First-principles data

Calculations on the (0 1 0) surface plane of HfO$_{4}$Sn [P2$_{1}$/m] (5.2-Å-thick slab) with DFT-PBE yield an electron affinity χ of 4.19 eV.

Calculations on the (0 1 0) surface plane of SSn [Pnma] (8.0-Å-thick slab) with DFT-PBEsol yield an electron affinity χ of 4.07 eV. Measurements on SSn (Pnma) find an electron affinity of 3.65 eV (single crystal, 300 K, XPS and IPES).